{"formula": "BiSbNb2O8", "sg": "P-1", "xc": "SevenNet-l3i5+D3(BJ) (machine-learned potential)", "atomic volume [Å^3/atom]": 13.8}